DFT results

According to DFT-PBEsol, half-Heusler YNiBi (F-43m) (at 2 GPa) has a softest optical mode frequency at q = 0 (negative if unstable) of 158.7 1/cm, a direction-averaged lattice contribution to the thermal conductivity at room temperature of 9.914 W/m·K and a Tr(κL)/3 at room temperature with zero isotopic mass variance of 10.02 W/m·K.

At the DFT-HSE06 level, tetragonal Al₂TiSi (I4/mmm) shows an incompressibility of 127 GPa.

At the DFT-PBEsol level, tetragonal BiCdCa (I4/mmm) shows a density of states within about 0.2 eV of the Fermi energy of 0.252 states/eV per atom, a Voigt–Reuss–Hill shear modulus of 15.35 GPa, a Young's modulus (Voigt–Reuss–Hill average) of 41.14 GPa, an elastic tensor component C11 of 74.87 GPa, an elastic tensor component C12 of 41.48 GPa and an elastic tensor component C13 of 19.08 GPa.

According to DFT-PBEsol, tetragonal SnPt₂AlSr (I4̄m2) has a resistivity–mean free path product in the basal plane of 9.761 10⁻¹⁶ Ω m², a product of resistivity and electron mean free path along the c direction of 20.76 10⁻¹⁶ Ω m², a Poisson's ratio (Hill) of 0.371, a longitudinal wave speed cL in a polycrystal of 3.779 km/s, a shear sound speed (polycrystalline) of 1.713 km/s and a Debye temperature from elastic constants of 207.8 K.

At the PET-OMat-S (machine-learned potential) level, Ti2PdSi2 (P4/mbm) shows a cell volume per atom of 14.9 Å^3/atom.

According to DFT-r2SCAN, orthorhombic Al₅Sb₃O₃ (Pmm2) has a density of 3.655 g/cc, a mean distance to the closest neighbouring atom of 2.043 Å, a lattice constant a of 3.782 Å, a unit-cell parameter b of 11.43 Å, a unit-cell parameter c of 5.763 Å and an average nearest-neighbor distance at the 4-coordinate Sb site of 2.624 Å.

According to DFT-r2SCAN, Hf6Mo2WPd3 (Cmmm) has an average nearest-neighbor distance around W (CN = 8) of 2.838 Å.

At the DFT-HSE06 level, monoclinic SnHgCu₂TeSe₃ (Cm) shows a calculated energy gap of 0.32 eV.

According to PBEsol+SOC, orthorhombic Fe₂MnGd₂ (Immm) has a net magnetic moment μ of 2.57 μB per atom.

At the DFT (LDA) level, MoSi2-type AlAu2 (I4/mmm) shows a formation energy per atom of -0.38 eV atom⁻¹. In the lab, AlAu2 (γ) shows a formation enthalpy of -104.7 kJ/mol.

According to DFT-PBEsol, InP (I4/m) (at 0.5 GPa) has a change in cell volume of -0.998 %.

At the r2SCAN+D3(BJ) level, rhombohedral tin ditelluride (R3̄m) (on the lattice of ZrTe2) shows a softest optical mode frequency at q = 0 (negative if unstable) of 18.78 1/cm.

At the SCAN+rVV10 level, monoclinic ordered Sr₀.₅Ca₀.₅O₂ (P2/c) shows a cell volume per atom of 13.7 Å^3/atom.

According to BEEF-vdW, monoclinic Sn₃STe₂ (Cm) (remark: doubtful) has a CBM effective mass of 0.17 mₑ.

At the r2SCAN+SOC level, orthorhombic tricopper silicide (Cmmm) shows a density of states within about 0.2 eV of the Fermi energy of 0.253 states/eV per atom and an average Fermi velocity of 9.735 10⁵ m/s.

At the DFT (LDA) level, hexagonal PdScSi (P6₃/mmc) (remark: doubtful) shows a density of states within about 0.2 eV of the Fermi energy of 0.581 states/eV per atom.

At the DFT-PBEsol level, ilmenite-type sodium manganese trichloride (+3% biaxial strain in the (11-20) plane, other dimensions held) shows a softest optical mode frequency at q = 0 (negative if unstable) of 77.98 1/cm.

According to PET-OMAD-S (machine-learned potential), orthorhombic HfSiC₂ (Pmn2₁) has a Voigt–Reuss–Hill shear modulus of 149.9 GPa, a Young's modulus (Voigt–Reuss–Hill average) of 363.2 GPa, a Poisson's ratio (Hill) of 0.211, a longitudinal wave speed cL in a polycrystal of 6.937 km/s, a shear sound speed (polycrystalline) of 4.197 km/s and a Debye temperature from elastic constants of 616.5 K.

At the DFT-HSE06 level, MoPt2-type Pt₂W shows a softest optical mode frequency at q = 0 (negative if unstable) of 114.0 1/cm.

At the PET-MAD-S 1.6 (machine-learned potential) level, cubic InCu₇ (Fm3̄m) shows a Voigt–Reuss–Hill shear modulus of 53.60 GPa, a Young's modulus (Voigt–Reuss–Hill average) of 140.5 GPa, an elastic tensor component C11 of 159.2 GPa, an elastic tensor component C12 of 105.7 GPa, an elastic tensor component C44 of 85.16 GPa and a Poisson's ratio (Hill) of 0.310.

At the vdW-DF level, HfZrS2Te2 (P-3m1) (+1.5% biaxial strain in the (0001) plane) shows a softest optical mode frequency at q = 0 (negative if unstable) of 12.56 1/cm.

At the DFT (LDA) level, cubic LuKCs₂Cl₆ (Fm3̄m) shows a cell volume per atom of 30.7 Å^3/atom.

According to rVV10, tetragonal beryllium selenide (P4/nmm) has a calculated Eg^dir of 2.613 eV. Experimentally, BeSe (zincblende, F-43m) has a smallest direct gap of 5.5 eV (direct gap at zone centre).

According to DFT-PBEsol, orthorhombic ZnCd₂SeTe₂ (Cmc2₁) has a mh* (harmonic average over directions) of 0.175 mₑ, a Voigt–Reuss–Hill shear modulus of 16.99 GPa, a Young's modulus (Voigt–Reuss–Hill average) of 45.54 GPa, a Poisson's ratio (Hill) of 0.340, a longitudinal wave speed cL in a polycrystal of 3.477 km/s and a shear sound speed (polycrystalline) of 1.711 km/s.

At the DFT-PBEsol level, orthorhombic nickel carbodiimide (Cmcm) shows a highest spin magnetic moment among all atomic sites of 1.038 μB.

According to DFT-PBEsol, Ba2LiAuO4 (P4/mmm) (remark: doubtful) has a static dielectric constant ε0 of 22.0.

At the DFT-PBEsol level, tetragonal CuNi₂Ta (I4̄m2) (on the lattice of ZrNi2Cu) (remark: doubtful) shows a c-axis unscreened plasma energy of 1.721 eV.

At the PET-OMat-S+D3(BJ) (machine-learned potential) level, tetragonal ordered Mg₀.₅Cd₀.₅SnP₂ (I4̄) shows an incompressibility of 61 GPa.

At the DFT (LDA) level, cubic InAuSc (F4̄3m) shows an elastic tensor component C44 of 20.51 GPa, a Poisson's ratio (Hill) of 0.403, a longitudinal wave speed cL in a polycrystal of 3.855 km/s, a shear sound speed (polycrystalline) of 1.552 km/s and a Debye temperature from elastic constants of 187.6 K.

At the PET-OMat-S (machine-learned potential) level, orthorhombic GaInNSb (Pmn2₁) shows a Voigt–Reuss–Hill shear modulus of 30.61 GPa, a Young's modulus (Voigt–Reuss–Hill average) of 79.69 GPa, a Poisson's ratio (Hill) of 0.302, a longitudinal wave speed cL in a polycrystal of 4.215 km/s, a shear sound speed (polycrystalline) of 2.246 km/s and a Debye temperature from elastic constants of 267.0 K.

At the DFT-PBEsol level, tetragonal Pt₂FeSb (I4/mmm) (on the lattice of FeRh2Sb) shows a net magnetic moment μ of 0.71 μB per atom.

At the PET-OMAD-S (machine-learned potential) level, CaPdCuGa (R3m) shows a cell volume per atom of 19.2 Å^3/atom.